Cu10MgO2(PO4)6 in P-1
functional: r²SCAN
ΔHf: -1.7 eV/atom

Na3LiWO5 in P-1
functional: r²SCAN
∂Eg/∂p: 17.5 meV/GPa
calculated bandgap volume deformation potential αV: -1.07 eV
calculated slope of the minimum direct gap vs. ln(V/V0): -1.07 eV
B: 61.3 GPa

Sr4V2O4(Se2O5)(SeO3)4 in Fdd2
functional: r²SCAN
density: 4.22 g/cm3

sudburyite (PdSb) in P63/mmc
functional: r²SCAN
optical absorption per unit volume of a small spherical particle in water between 400 and 700 nm: 22 μm²/μm³
optical absorption per unit volume of a small spherical particle in water between 700 and 1350 nm: 3.7 μm²/μm³

CaAgIn3 in I4mm
functional: r²SCAN
average Bader volume of Ca: 16.4 Å3
average Bader volume of Ag: 27.0 Å3
average Bader volume of In: 27.9 Å3

La5ScZn6 in Immm
functional: r²SCAN
G: 23.2 GPa
Young's modulus: 60.4 GPa
Poisson's ratio: 0.30
density: 6.29 g/cm3
B: 50.6 GPa
universal anisotropy index A^U: 0.94

C8H11NO7 in P-1
functional: r²SCAN+rVV10
formation energy relative to the convex hull: 108 meV per atom
crystal binding energy relative to isolated atoms: 4.83 eV/atom
density: 1.75 g/cm3

wurtsalt ZnZrN2 in P3m1
functional: r²SCAN
elastic constant C11: 364 GPa
elastic constant C12: 137 GPa
elastic constant C13: 93.7 GPa
elastic constant C33: 361 GPa
elastic constant C44: 55.5 GPa
elastic constant C14: 5.8 GPa